DFT results

PET-OMat-S+D3(BJ) (machine-learned potential) predicts that monoclinic In3GaAlSb5 (#8) has a G_VRH of 20.54 GPa, an E_Hill of 53.42 GPa, a Poisson's ratio (Hill) of 0.301, an empirical-model Hv of 3.101 GPa, a longitudinal wave speed cL in a polycrystal of 3.663 km s⁻¹ and a vt (polycrystal) of 1.956 km s⁻¹.
r2SCAN gives tetragonal Cd2SnGeAs4 (#121) an E_form of -0.14 eV/atom.
HISS+SOC predicts that GaAl4N2P3 (I-4m2) (+0.8% biaxial strain in the (001) plane) has a calculated lowest direct bandgap of 1.057 eV, an elastic strain energy of 1.191 meV per atom and a ⟨σ∥⟩ (tension positive) of 1.501 GPa.
HSE06 gives orthorhombic VWCN (#38) an E_form of -0.64 eV/atom.
MACE-MPA-0 (machine-learned potential) gives monoclinic LaZn2Ge2 (#12) a lowest ω_opt(Γ) (< 0 if imaginary) of 39.98 cm-1.
vdW-DF-cx predicts that Cu3Au-type VPt3 has a lowest ω_opt(Γ) (< 0 if imaginary) of 113.5 cm-1.
HSE06 predicts that hexagonal Sn3C (#186) has a cell volume per atom of 24.0 Å3/atom.
rVV10 predicts that trigonal AlPSiS (#156) has a K0 of 39 GPa.
PBEsol+DMFT predicts that hexagonal W4MoN5 (#187) has a calculated energy band gap of 0.00 eV.
LDA predicts that Cu2CdPbS2Se2 (Fmm2) (on the lattice of Cu2CdVS2Se2) has a calculated energy band gap of 0.00 eV.
PBEsol gives Sr2PtAl (Amm2) an electron-phonon resistivity at 300 K of 28.2 μΩ-cm.
PET-OMat-S (machine-learned potential) predicts that orthorhombic Ga3Al2AsBi4 (#44) has a cell volume per atom of 31.5 Å3/atom.